DFT results

PBEsol predicts that neutral antisite Ru on the Ni sublattice (next to 11 Ni and 1 Ru) in RuNi8 in I4/mmm (27-atom cell, Ni-rich growth conditions) has a ΔE_f of -0.10 eV.